{"formula": "polar orthorhombic (Pca21) HfO2 with La on 12.5% of the cation sites and compensating vacancies on 3.12% of the O sites", "case": "(001) film at +2% biaxial strain, one quasi-random Hf28La4O62 cell, single domain, axis 1 the long one and 3 along the polarization as counted from fluorite", "xc": "r2SCAN+rVV10", "remark": "not checked against measurements; the polar phase is strongly distorted", "piezoelectric constant d33,f of a clamped film (along its normal) [pm/V]": -3.95}
{"formula": "Ru(cymene)(chd)/H2O thermal ALD process for Ru on Ru(10-11)", "case": "doses: 10 Pa for 2 s then 100 Pa for 10 s, with 5 s purges, chd: 1,3-cyclohexadiene, cymene: p-cymene", "xc": "a mean-field microkinetic model on rev-vdW-DF2 (worse than guessing on published processes)", "remark": "this model missed its lab check; the model has no sink for the precursor's carbon, so any that stays limits growth; self-limited growth", "net Ru growth per cycle (300 °C) [atoms/nm²]": 0.92, "net Ru growth per cycle (400 °C) [atoms/nm²]": 1.0}
{"formula": "P on Si's site with added H near the interface of SiO2 on the polar faces of 4H-SiC", "case": "3.2 Å into the 4H-SiC from interface 1, the Si face, (0001), of 4H-SiC against SiO2", "xc": "DFT-HSE06", "remark": "one site in one model", "net spin moment (charge state 0) [μB]": 0.00}
{"formula": "Ir(111)-(2×2)-O (θ = 1/4, fcc sites)", "case": "N atom (bonded to 2 C and Zr; N-C 1.37 to 1.45 Å, N-Zr 2.15 Å; one of 2 alike) of intact adsorbed ZrCp(NMe2)3, coverage 0.98 per nm²", "xc": "r2SCAN ΔSCF on r2SCAN+rVV10 geometries", "remark": "not checked against measurements", "core-level N 1s binding-energy shift (relative to N bonded to 2 C and Zr in gaseous ZrCp(NMe2)3, a mean over 3 such atoms, after adding the adsorbate-free surface's work function) [eV]": 0.27, "initial-state part of the N 1s shift (relative to N bonded to 2 C and Zr in gaseous ZrCp(NMe2)3, a mean over 3 such atoms, after adding the adsorbate-free surface's work function) [eV]": 2.56, "final-state (screening) part of the N 1s shift (relative to N bonded to 2 C and Zr in gaseous ZrCp(NMe2)3, a mean over 3 such atoms, after adding the adsorbate-free surface's work function) [eV]": -2.29}
{"formula": "amorphous 1:3:2 indium-gallium-zinc oxide", "case": "Ga atom (neighbours O at 1.85, 1.87, 1.92 and 1.97 Å; H at 1.75 Å; nearest metal Zn at 2.86 Å; 1.75 Å from the defect) at interstitial H (charge -1; as H on metal; nearest metals Ga at 1.8 Å, Zn at 1.8 Å, Zn at 2.8 Å, In at 2.9 Å and Ga at 3.1 Å)", "xc": "LAK on r2SCAN geometries", "remark": "such values missed their lab check; a learned potential made the glass; usually not the lowest form at this charge", "quadrupole coupling C_Q of ⁷¹Ga [MHz]": 7.2, "field-gradient asymmetry η": 0.49}
{"formula": "m-ZrO2", "case": "N–Ca defect pair (N_O–Ca_Zr), in its lowest form at each charge", "xc": "DFT-r2SCAN", "remark": "the supercell may bias an open shell's anisotropy; not checked against measurements", "lowest principal value of the elastic dipole (positive if it expands the crystal) (charge +2, Fermi level at the valence band top) [eV]": 7.4, "middle principal value of the elastic dipole (positive if it expands the crystal) (charge +2, Fermi level at the valence band top) [eV]": 16.1, "highest principal value of the elastic dipole (positive if it expands the crystal) (charge +2, Fermi level at the valence band top) [eV]": 21.0}
{"formula": "amorphous oxide of In and Zn in the atomic ratio 1:5", "case": "O atom (bonded to 5 Zn; to 4 Zn without the defect; 3.59 Å from the defect) at interstitial H (charge +1; as a hydroxyl; nearest metals Zn at 2.4 Å, Zn at 2.4 Å, Zn at 2.5 Å, Zn at 2.8 Å and Zn at 2.8 Å)", "xc": "DFT-r2SCAN", "remark": "such values missed their lab check; a learned potential made the glass; the sign means little, as η is near 1", "quadrupole coupling C_Q of ¹⁷O [MHz]": -2.65, "field-gradient asymmetry η": 0.97}
{"formula": "acid hydrolysis of the Si–O bond in the SiO2 cluster model SiF3-OSi(OH)3 by aqueous H3O⁺", "case": "2 further explicit waters, etchant at 1 mol/L, associative path", "xc": "ωB97M-V/SMD//B3LYP-D4", "remark": "this method missed its lab check; probably too high, as the hydronium must stay beside the bond", "gas-phase electronic part of the Gibbs energy barrier at 25 °C [kJ/mol]": -9.9, "continuum solvation part of the Gibbs energy barrier at 25 °C [kJ/mol]": 7.0, "zero-point part of the Gibbs energy barrier at 25 °C [kJ/mol]": 12.9, "thermal enthalpy part of the Gibbs energy barrier at 25 °C [kJ/mol]": -6.5, "entropic (-TΔS) part of the Gibbs energy barrier at 25 °C [kJ/mol]": 66.9}
{"formula": "AlN(10-10) passivated with one NH2 group per top-layer Al and one H atom per top-layer N", "case": "reaction N-AlH2(NMe3)* + NH3 → N-AlH(NH2)(NMe3)* + H2 (co-reactant's ligand exchange; following N-H* + AlH3(NMe3) → N-AlH2(NMe3)* + H2; the grafted Al is bonded to one N and two NH2 of the surface), 0.93 nm² cell", "xc": "RPBE//r2SCAN+rVV10", "remark": "r2SCAN+rVV10 missed its lab check on barriers", "activation barrier (from the adsorbed state) [eV]": 0.44, "transition-state energy (relative to the separated reactants) [eV]": 0.54, "reverse barrier (from the adsorbed products) [eV]": 0.99, "overall barrier (largest rise from any state to a later one, desorption included) [eV]": 0.62}
{"formula": "low-cristobalite SiO2 (101) facet carrying trimethylsilyloxy groups at 2.4/nm² and OH at 2.4/nm²", "case": "C atom (in a molecule with no bond to the surface; bonded to 3 H and C; one of 3 alike) of intact adsorbed tBuCOOH, coverage 0.61 per nm²", "xc": "HSE06 ΔSCF on r2SCAN+rVV10 geometries", "remark": "not checked against measurements; one of several forms of this termination; at best metastable, as a reacted form is lower", "core-level C 1s binding-energy shift (relative to C bonded to 3 H and C in gaseous tBuCOOH, a mean over 3 such atoms) [eV]": -0.75}
{"formula": "Ni(100) (FM state) with Pd on one Ni site 3.4 Å deep", "xc": "rev-vdW-DF2", "remark": "this method missed its lab check on pure metals", "substitution energy (Pd taken from solid Pd, Ni returned to ferromagnetic solid Ni) [eV]": 0.24, "segregation energy (from the like site 5.2 Å deep, negative if this site is favored) [eV]": 0.00}
{"formula": "unmodified (001) face of monoclinic-phase HfO2", "case": "etch step CH2F2(g) → CH2F (on 1 Hf and 1 O) + F (on 2 Hf), with the surface's Hf-O parted (CH2F2 breaking its C-F bond), 1.06 nm² cell", "xc": "transition-state theory on ωB97M-V//r2SCAN+rVV10", "remark": "not checked against measurements; the surface is metastable, as it has a lower form", "log10 of the rate of crossing the barrier in s⁻¹ (from the gas at 1 Torr, per free site, 250 °C)": -2.0, "log10 of the rate of crossing the barrier in s⁻¹ (from the gas at 1 Torr, per free site, 600 °C)": -0.4, "log10 of the rate constant of crossing the barrier in s⁻¹ (from the adsorbed state, 25 °C)": -6.3, "log10 of the rate constant of crossing the barrier in s⁻¹ (from the adsorbed state, 250 °C)": 1.7, "log10 of the rate constant of crossing the barrier in s⁻¹ (from the adsorbed state, 600 °C)": 6.0}
{"formula": "amorphous In-Ga-Zn oxide (In:Ga:Zn = 2:1:3)", "case": "Zn atom (bonded to 4 O; 3.69 Å from the defect) at interstitial H (charge -1; as H on metal; nearest metals In at 1.9 Å, In at 2.5 Å, In at 2.5 Å, Zn at 2.5 Å and Ga at 2.7 Å)", "xc": "DFT-r2SCAN", "remark": "not checked against measurements; a learned potential made the glass; usually not the lowest form at this charge; without the cell's charged background, about 0.2 eV higher per unit of positive charge; with the core hole its sign may differ", "initial-state Zn 1s binding-energy shift (relative to its element's mean in the defect-free film) [eV]": -0.46, "initial-state Zn 1s binding-energy shift (relative to the same atom without the defect) [eV]": -0.03}
{"formula": "elementary step *CH3OH → *CH2OH + *H on the Si/Ti-terminated (131) facet of TiSi2 (C54 structure, a < b < c)", "xc": "r2SCAN+rVV10//rev-vdW-DF2", "remark": "the same calculation in rev-vdW-DF2 missed its lab check; the barrier may be too low, as DFT didn't follow the whole path", "activation barrier from the adsorbed reactant [eV]": 1.14, "energy of the transition state relative to the gas-phase reactant [eV]": -0.30}
{"formula": "β-Si3N4 (0001) surface with NH2 and NH densities of 6.0 and 6.0 nm⁻², respectively", "case": "reaction Co(CO)3(NO) → Co(CO)2(NO)* + CO (neutral ligand's displacement), 1.50 nm² cell", "xc": "RPBE//r2SCAN+rVV10", "remark": "not checked against measurements", "adsorption energy before reaction (negative if bound) [eV]": 0.25, "reaction energy (from the separated reactants to the separated products) [eV]": 0.87, "reaction energy (from the separated reactants to the adsorbed products, before desorption) [eV]": 1.03, "desorption energy of the gaseous product [eV]": -0.17}
{"formula": "amorphous In-Ga-Zn oxide (In:Ga:Zn = 1:4:1)", "case": "Zn atom (bonded to 4 O at 1.91 to 2.01 Å), defect-free, quenched sample 3", "xc": "HSE06 on r2SCAN geometries", "remark": "such values missed their lab check; a learned potential made the glass", "quadrupole coupling C_Q of ⁶⁷Zn [MHz]": -16.8}